crystal; space group; functional; result; measured
Br8KMn2Sr; #147; r2SCAN+U+rVV10; "magnetization 0.26 T; spin polarization ratio at the Fermi level 100 %"; -
AgBPdPt2; #123; r2SCAN; "reflectance at 450 nm 57 %; reflectance at 550 nm 65 %; reflectance at 633 nm 68 %; reflectance at 650 nm 68 %"; -
Na5S4Tl; #11; r2SCAN; "convex hull distance ΔE_hull 0.0 meV per atom; cohesive energy Ec 3.01 eV/atom; crystal density 3.16 g cm⁻³; formation energy per atom including spin-orbit coupling -1.077 eV/atom"; -
CaPtRhY; #99; r2SCAN; "spectral extent of optical hyperbolicity 0.00 eV; mean ε2 over 800–2500 nm (interband only, no Drude term) 54"; -
Sr4BiAs2; I-42d; r2SCAN+rVV10; "arsenic 4p occupation number per atom 4.8; arsenic 4p band centre (filled states only, Fermi level at zero) -1.00 eV"; -
K3TlCl6; P21/c; r2SCAN+rVV10 shifted to the HSE06 gap; "optical absorption edge at 1 μm⁻¹ (direct transitions only) 4.06 eV; calculated excess of the optical onset over the energy gap 0.11 eV; optical absorption edge at 10 μm⁻¹ (direct transitions only) 4.17 eV; absorption coefficient at 589 nm from direct transitions 0.00 per μm; ideal solar cell efficiency for a 0.5 μm thick absorber with direct absorption only 0.0 %"; -
Co2SnZr2; #65; r2SCAN + SOC; "orbital moment per Co atom for M ∥ [1 0.09 0] 0.059 μB; μ_orb of Co (spins ∥ c) 0.047 μB"; -
Co2Ga5Hf; #139; r2SCAN; "Vzz(Hf) 2.56 ×10²¹ V/m²; quadrupole asymmetry parameter for hafnium 0.00; magnitude of e²qQ/h at the Hf site 209 MHz; highest Hf NQR frequency 44.7 MHz; Vzz(Co) -1.69 ×10²¹ V/m²; quadrupole asymmetry parameter for cobalt 0.00"; -
Sn2SrZn3; #12; r2SCAN; D(EF) with spin-orbit interaction 0.27 per eV per atom; -
La5As4N; I4; r2SCAN+rVV10; "hole effective mass in the ab plane 0.36 mₑ; c-axis hole effective mass 1.5 mₑ"; -
Co3MgNiO8; #166; r2SCAN+U; "average Bader volume of Mg 4.4 Å³; average Bader volume of Ni 9.1 Å³; average Bader volume of Co 6.8 Å³; average Bader volume of O 12.7 Å³"; -
chromium phosphate; #62; HSE06; largest absolute integrated magnetization in any Cr atomic sphere 2.42 μB; CrPO4 (β, CrVO4 type, Cmcm): ordered moment 2.5 μB (for Cr, neutron diffraction)